crystal; space group; method; remark; result
AlTiRu; I4mm, tetragonal; SevenNet-l3i5 (machine-learned potential); -; "Voigt–Reuss–Hill shear modulus 22.60 GPa; Hill-averaged Young's modulus 64.66 GPa; elastic constant C11 185.0 GPa; elastic constant C12 174.7 GPa; elastic constant C13 129.1 GPa; elastic constant C33 177.3 GPa"
SnPbSTe; C2/m, monoclinic; SevenNet-l3i5 (machine-learned potential); -; "Voigt–Reuss–Hill shear modulus 21.70 GPa; Hill-averaged Young's modulus 55.83 GPa; Hill-averaged Poisson ratio 0.286; longitudinal sound velocity vl (polycrystalline) 3.264 km/s; polycrystalline transverse sound velocity 1.786 km/s; Debye temperature from elastic constants 191.6 K"
TaHfVC₃; Imm2, orthorhombic; PET-OMAD-S (machine-learned potential); -; "Voigt–Reuss–Hill shear modulus 157.6 GPa; Hill-averaged Young's modulus 393.6 GPa; Hill-averaged Poisson ratio 0.249; longitudinal sound velocity vl (polycrystalline) 6.379 km/s; polycrystalline transverse sound velocity 3.689 km/s; Debye temperature from elastic constants 553.8 K"
Al4PAs2Sb; R3m; PET-OMAD-S (machine-learned potential); -; "Voigt–Reuss–Hill shear modulus 33.27 GPa; Hill-averaged Young's modulus 85.32 GPa; elastic constant C11 112.9 GPa; elastic constant C12 43.26 GPa; elastic constant C13 36.48 GPa; elastic constant C33 129.9 GPa"
Pb₄SnSeTe₄; C2/m, monoclinic; PBEsol; -; "Voigt–Reuss–Hill shear modulus 28.22 GPa; Hill-averaged Young's modulus 70.48 GPa; Γ-point frequency of the computational cell's topmost phonon branch 116.5 cm-1; ΔH_mix relative to Pb₅SeTe₄ (C2/m) and Sn₅SeTe₄ (C2/m) -0.686 meV per atom; Hill-averaged Poisson ratio 0.249; longitudinal sound velocity vl (polycrystalline) 3.247 km/s"
GaIn₃As₃Sb; Cm, monoclinic; SevenNet-0 (machine-learned potential); -; "Voigt–Reuss–Hill shear modulus 16.48 GPa; Hill-averaged Young's modulus 43.78 GPa; Hill-averaged Poisson ratio 0.328; hardness (Vickers, empirical estimate) 2.489 GPa; longitudinal sound velocity vl (polycrystalline) 3.483 km/s; polycrystalline transverse sound velocity 1.762 km/s"
Zr6C3N2; C2/m; PET-OMAD-S (machine-learned potential); -; "Voigt–Reuss–Hill shear modulus 126.1 GPa; Hill-averaged Young's modulus 306.7 GPa; Hill-averaged Poisson ratio 0.217; longitudinal sound velocity vl (polycrystalline) 7.147 km/s; polycrystalline transverse sound velocity 4.299 km/s; Debye temperature from elastic constants 594.0 K"
SnZn₂Se₄; P4̄2m, tetragonal; PET-MAD-S 1.6 (machine-learned potential); -; "Voigt–Reuss–Hill shear modulus 24.58 GPa; Hill-averaged Young's modulus 61.68 GPa; elastic constant C11 61.30 GPa; elastic constant C12 27.47 GPa; elastic constant C13 34.27 GPa; elastic constant C33 63.95 GPa"
Au₂MgF₈; C2/m, monoclinic; SevenNet-l3i5+D3(BJ) (machine-learned potential); doubtful: the cell is unstable against strain in DFT; "Voigt–Reuss–Hill shear modulus 9.94 GPa; Hill-averaged Young's modulus 27.00 GPa; Hill-averaged Poisson ratio 0.359"
SnInPt; F4̄3m, cubic; r²SCAN; -; "Voigt–Reuss–Hill shear modulus 33.65 GPa; Hill-averaged Young's modulus 91.48 GPa; Γ-point frequency of the computational cell's topmost phonon branch 164.6 cm-1; Hill-averaged Poisson ratio 0.359; longitudinal sound velocity vl (polycrystalline) 3.789 km/s; polycrystalline transverse sound velocity 1.775 km/s"
Al₄NAs₂P; R3m, rhombohedral; GFN1-xTB (tight binding); -; "Voigt–Reuss–Hill shear modulus 29.16 GPa; Hill-averaged Young's modulus 77.02 GPa; elastic constant C11 120.0 GPa; elastic constant C12 54.80 GPa; elastic constant C13 41.50 GPa; elastic constant C33 129.1 GPa"
Pt₂IrW₃; P4/mmm, tetragonal; PBEsol; -; "Voigt–Reuss–Hill shear modulus 174.4 GPa; Hill-averaged Young's modulus 446.0 GPa; elastic constant C11 677.2 GPa; elastic constant C12 84.92 GPa; elastic constant C13 242.3 GPa; elastic constant C33 529.8 GPa"
Ga₅InSb₆; P3m1, trigonal; PBEsol; -; "Voigt–Reuss–Hill shear modulus 27.03 GPa; Hill-averaged Young's modulus 68.57 GPa; elastic constant C11 88.52 GPa; elastic constant C12 31.01 GPa; elastic constant C13 27.41 GPa; elastic constant C33 95.26 GPa"
Sr2PdPtCd6; Amm2; PBEsol; -; "Voigt–Reuss–Hill shear modulus 18.24 GPa; Hill-averaged Young's modulus 49.40 GPa; Hill-averaged Poisson ratio 0.354; longitudinal sound velocity vl (polycrystalline) 3.174 km/s; polycrystalline transverse sound velocity 1.508 km/s; Debye temperature from elastic constants 175.5 K"
AgSnBi; F-43m; PET-OMat-S (machine-learned potential); -; "Voigt–Reuss–Hill shear modulus 5.60 GPa; Hill-averaged Young's modulus 16.26 GPa; elastic constant C11 83.79 GPa; elastic constant C12 42.65 GPa; elastic constant C44 1.35 GPa; Hill-averaged Poisson ratio 0.452"
ZnSnS2; C2/m; PBEsol; -; "Voigt–Reuss–Hill shear modulus 24.86 GPa; Hill-averaged Young's modulus 65.56 GPa; Hill-averaged Poisson ratio 0.319; longitudinal sound velocity vl (polycrystalline) 4.238 km/s; polycrystalline transverse sound velocity 2.187 km/s; Debye temperature from elastic constants 269.4 K"
VMoP2; Pmc21; PET-MAD-S 1.6 (machine-learned potential); -; "Voigt–Reuss–Hill shear modulus 120.2 GPa; Hill-averaged Young's modulus 288.9 GPa; Hill-averaged Poisson ratio 0.202; longitudinal sound velocity vl (polycrystalline) 7.181 km/s; polycrystalline transverse sound velocity 4.388 km/s; Debye temperature from elastic constants 600.2 K"
GaAlInP₃; Cc, monoclinic; GFN1-xTB (tight binding); -; "Voigt–Reuss–Hill shear modulus 34.22 GPa; Hill-averaged Young's modulus 88.60 GPa; Γ-point frequency of the computational cell's topmost phonon branch 404.1 cm-1; ΔH_mix relative to InAl₂P₃ (Cc) and InGa₂P₃ (Cc) -33.29 meV per atom; Hill-averaged Poisson ratio 0.294; hardness (Vickers, empirical estimate) 5.168 GPa"
Cr₄VZr; F4̄3m, cubic; MACE-MPA-0 (machine-learned potential); -; "Voigt–Reuss–Hill shear modulus 37.85 GPa; Hill-averaged Young's modulus 105.1 GPa; Γ-point frequency of the computational cell's topmost phonon branch 284.6 cm-1; ΔH_mix relative to ZrCr₂ (Fd3̄m) and VCr₂ (Fd3̄m) 44.21 meV per atom; Hill-averaged Poisson ratio 0.389; longitudinal sound velocity vl (polycrystalline) 5.473 km/s"
AuNiTa₂; P4mm, tetragonal; SevenNet-0 (machine-learned potential); doubtful: it relaxed to a cell whose proportions differ from the given one's by over 8%; "Voigt–Reuss–Hill shear modulus 26.06 GPa; Hill-averaged Young's modulus 74.97 GPa; elastic constant C11 221.1 GPa; elastic constant C12 205.5 GPa; elastic constant C13 190.5 GPa; elastic constant C33 219.2 GPa"
Nb₂KRbO₆; R3m, rhombohedral; PBEsol; -; "Voigt–Reuss–Hill shear modulus 38.98 GPa; Hill-averaged Young's modulus 105.3 GPa; elastic constant C11 222.6 GPa; elastic constant C12 82.68 GPa; elastic constant C13 55.84 GPa"
ZrNbSiC; P-6m2; PET-MAD-S 1.6 (machine-learned potential); -; "Voigt–Reuss–Hill shear modulus 101.2 GPa; Hill-averaged Young's modulus 255.1 GPa; elastic constant C11 280.0 GPa; elastic constant C12 128.6 GPa; elastic constant C13 120.6 GPa; elastic constant C33 295.8 GPa"
RuFrF₆; R3̄, rhombohedral; PBEsol; -; "Voigt–Reuss–Hill shear modulus 5.07 GPa; Hill-averaged Young's modulus 12.66 GPa; elastic constant C11 16.66 GPa; elastic constant C12 2.98 GPa; elastic constant C13 3.13 GPa; elastic constant C33 24.47 GPa"
cubic perovskite CaNbO3; Pm-3m; MACE-MPA-0 (machine-learned potential); -; "Voigt–Reuss–Hill shear modulus 65.92 GPa; Hill-averaged Young's modulus 177.4 GPa; elastic constant C11 376.2 GPa; elastic constant C12 99.12 GPa; elastic constant C44 38.05 GPa; Hill-averaged Poisson ratio 0.346"
LaYTl2Te3S; Pm; PET-MAD-S 1.6 (machine-learned potential); -; "Voigt–Reuss–Hill shear modulus 16.32 GPa; Hill-averaged Young's modulus 40.66 GPa; Γ-point frequency of the computational cell's topmost phonon branch 213.0 cm-1; ΔH_mix relative to LaYTl₂S₄ (P2/m) and LaYTl₂Te₄ (P2/m) 14.34 meV per atom; Hill-averaged Poisson ratio 0.245; longitudinal sound velocity vl (polycrystalline) 2.789 km/s"
LuClI₂; P2₁/m, monoclinic; rVV10; -; "Voigt–Reuss–Hill shear modulus 8.43 GPa; Hill-averaged Young's modulus 21.97 GPa; Γ-point frequency of the computational cell's topmost phonon branch 224.1 cm-1; Hill-averaged Poisson ratio 0.303"
Au₇Si; Fm3̄m, cubic; MACE-MPA-0 (machine-learned potential); -; "Voigt–Reuss–Hill shear modulus 7.50 GPa; Hill-averaged Young's modulus 22.06 GPa; elastic constant C11 134.2 GPa; elastic constant C12 123.0 GPa; elastic constant C44 9.17 GPa; Hill-averaged Poisson ratio 0.471"
Ni₂TiSi₂; P4/mbm, tetragonal; PET-OMat-S (machine-learned potential); -; "Voigt–Reuss–Hill shear modulus 63.63 GPa; Hill-averaged Young's modulus 169.7 GPa; elastic constant C11 314.6 GPa; elastic constant C12 117.1 GPa; elastic constant C13 99.17 GPa; elastic constant C33 275.0 GPa"
Cd₂TlMn₃Ti₆; Cmmm, orthorhombic; PET-OMat-S (machine-learned potential); -; "Voigt–Reuss–Hill shear modulus 37.15 GPa; Hill-averaged Young's modulus 100.2 GPa; Hill-averaged Poisson ratio 0.348; longitudinal sound velocity vl (polycrystalline) 4.613 km/s; polycrystalline transverse sound velocity 2.228 km/s; Debye temperature from elastic constants 294.1 K"
Ru₂SrGeAs; I4mm, tetragonal; PET-OMat-S (machine-learned potential); -; "Voigt–Reuss–Hill shear modulus 54.76 GPa; Hill-averaged Young's modulus 132.4 GPa; elastic constant C11 184.0 GPa; elastic constant C12 54.84 GPa; elastic constant C13 38.35 GPa; elastic constant C33 92.92 GPa"
ZnCs₂Cl₂F₃; Cmmm, orthorhombic; SevenNet-l3i5 (machine-learned potential); -; "Voigt–Reuss–Hill shear modulus 9.39 GPa; Hill-averaged Young's modulus 24.56 GPa; Γ-point frequency of the computational cell's topmost phonon branch 451.0 cm-1; Hill-averaged Poisson ratio 0.307; longitudinal sound velocity vl (polycrystalline) 2.948 km/s; polycrystalline transverse sound velocity 1.556 km/s"
Mg2Mn2S3Se; R3m; PET-OMat-S (machine-learned potential); not the ground state; "Voigt–Reuss–Hill shear modulus 17.85 GPa; Hill-averaged Young's modulus 48.30 GPa; elastic constant C11 85.17 GPa; elastic constant C12 44.43 GPa; elastic constant C13 36.64 GPa; elastic constant C33 87.09 GPa"